DFT results

RPBE gives H grain-boundary diffusion in the Σ = 11 (113)[1-10] symmetric tilt GB of FCC Au (remark: the same calculation in r2SCAN missed its lab check) a migration barrier of the interstitial H (along [1-10]) of 0.19 eV and a migration barrier of the interstitial H (along [33-2]) of 0.22 eV.
r²SCAN gives volume diffusion of H in BCC Nb (remark: this method missed its lab check) a migration barrier of the interstitial H of 0.15 eV.